First-principles data

## K4Bi2O5 (P-1)
r2SCAN shifted to the HSE06 gap results
n (λ = 589 nm, E at 10° to a): 1.93
refractive index n for 589 nm light polarised at 24° to the c axis: 1.94
index of refraction at 589 nm for light polarized almost perpendicular to the ac-plane: 2.00

## orthorhombic Rb2Ni3Se4 (No. 69)
HSE results
calculated E_gap: 1.74 eV

## YbPd2As2 (I4/mmm)
r²SCAN results
ratio of absorption cross-section to particle volume for a small sphere suspended in water at wavelengths of 400 to 700 nm: 19 μm²/μm³
ratio of absorption cross-section to particle volume for a small sphere suspended in water at wavelengths of 700 to 1350 nm: 9.1 μm²/μm³

## laitakarite (Bi4Se2S)
r2SCAN+rVV10 results
real part of the dielectric constant at a wavelength of 633 nm: 15
imaginary part of the dielectric function at 633 nm: 16

## orthorhombic Ba2ZnBiAs (No. 36)
r2SCAN+rVV10 results
calculated E_gap: 0.00 eV

## monoclinic Cu2O(AsO4) (No. 7)
r²SCAN results
calculated E_gap: 0.08 eV

## tetragonal CaPdAlSi2 (No. 119)
r²SCAN results
rigidity modulus: 56.4 GPa
Young's modulus: 143 GPa
Poisson's ratio ν: 0.27
theoretical density: 4.35 g/cm³
modulus of hydrostatic compression: 101 GPa
universal anisotropic index: 0.28

## cubic YAu4Bi (No. 216)
r²SCAN results
Y 4d orbital occupancy per atom: 1.9
centre of gravity of the occupied Y 4d states with respect to the Fermi energy: -3.47 eV
Au 5d orbital occupancy per atom: 9.7
centre of gravity of the occupied Au 5d states with respect to the Fermi energy: -4.79 eV
Bi 6s orbital occupancy per atom: 1.9
centre of gravity of the occupied Bi 6s states with respect to the Fermi energy: -10.91 eV